SrAl2Si2O8 in P-3 (on the lattice of BaAl2Si2O8) was studied in MACE-MPA-0 (machine-learned potential), where its lowest zone-center optical phonon frequency (negative if imaginary) equals 64.54 cm⁻¹.

Nb3Ta4Mo in P4/mmm, no. 123 was studied in PBEsol, where its lowest zone-center optical phonon frequency (negative if imaginary) equals 36.20 cm⁻¹, its basal-plane ρ_e-ph at 300 K equals 13.61 μΩ·cm, its c-axis ρ_e-ph at 300 K equals 18.76 μΩ·cm, its dimensionless electron–phonon coupling λ_el-ph equals 0.845 and its mean free path of electrons at 300 K equals 3.847 nm.

Within PBEsol, NaCuC2 in P4/mmm, no. 123 is found to have a lowest zone-center optical phonon frequency (negative if imaginary) of 94.29 cm⁻¹.

Within PBEsol, ScRuNiAl in F-43m is found to have a lowest zone-center optical phonon frequency (negative if imaginary) of 193.8 cm⁻¹.

Within MACE-MPA-0 (machine-learned potential), YGe3 in Cmcm, no. 63 (+2.4% biaxial strain in the (010) plane) is found to have a lowest zone-center optical phonon frequency (negative if imaginary) of -57.94 cm⁻¹.

Within HSE06, PtZnIn in F-43m is found to have a lowest zone-center optical phonon frequency (negative if imaginary) of 132.3 cm⁻¹.

Within SevenNet-l3i5 (machine-learned potential), Ti2GaN in R3m, no. 160 is found to have a lowest zone-center optical phonon frequency (negative if imaginary) of 104.2 cm⁻¹.

Within GAM, ScAlN2 in R-3m, no. 166 is found to have a lowest zone-center optical phonon frequency (negative if imaginary) of 176.8 cm⁻¹.

Within HSE06, Cd4Zn3S6Se in R3m, no. 160 (at 3 GPa) is found to have a lowest zone-center optical phonon frequency (negative if imaginary) of 23.87 cm⁻¹.

Within EAM (force field), MoPd3 in R-3m, no. 166 (+2.25% shear strain between [1-100] and [11-20]) is found to have a lowest zone-center optical phonon frequency (negative if imaginary) of 51.88 cm⁻¹.

Within r2SCAN, Hf3TiBi2P2 in P3m1 is found to have a lowest zone-center optical phonon frequency (negative if imaginary) of 68.42 cm⁻¹.

Cs2RbGaF6 in Fm-3m, no. 225 was studied in PBEsol, where its lowest zone-center optical phonon frequency (negative if imaginary) equals 16.06 cm⁻¹, its orientationally averaged electronic relative permittivity ε_r,∞ equals 2.337, its directionally averaged long-wavelength refractive index equals 1.529 and its double refraction (n_e − n_o) equals 0.000.

Within r2SCAN, CaPtNiSi2 in I-4m2, no. 119 is found to have a lowest zone-center optical phonon frequency (negative if imaginary) of 123.8 cm⁻¹.

Mg2ZnSe2Te in I-4m2, no. 119 (on the lattice of Cd2ZnSe2Te) was studied in PBEsol, where its lowest zone-center optical phonon frequency (negative if imaginary) equals 50.25 cm⁻¹.

Ag2PbSeTe2 in Cmc21, no. 36 was studied in PBEsol, where its lowest zone-center optical phonon frequency (negative if imaginary) equals 16.77 cm⁻¹.

In5PSb4 in R3m, no. 160 was studied in MACE-MPA-0 (machine-learned potential), where its lowest zone-center optical phonon frequency (negative if imaginary) equals 25.57 cm⁻¹.